Calculations on the aluminum-vacancy pair (Al_{Mg}–Va_{Mg}) in MgO (magnesia) (charge 0, spin 1/2, about Cs symmetry, nucleus: Mg with 6 O at 2.00 to 2.22 Å, 2.22 Å from the atom with the most spin) with DD-PBE0 on HSE06 geometries (remark: HSE06, which gave the structure, may spread the hole too far; its structure isn't quite that of the measured centre; the isotropic part lacks core polarization) yield a ²⁵Mg Fermi contact term a_iso of 4.96 MHz and an anisotropic ²⁵Mg hyperfine coupling constant b (A∥ = a + 2b) of -0.97 MHz.